| compound | space group | theory | result |
|---|---|---|---|
| Ni16ZrSi15O48 | P1 | r2SCAN+U | density 4.39 g/cm³; energy relative to competing phases 40 meV atom⁻¹ |
| V2O5 | Pnma | r2SCAN meta-GGA | G 30 GPa; Young's modulus E 71 GPa |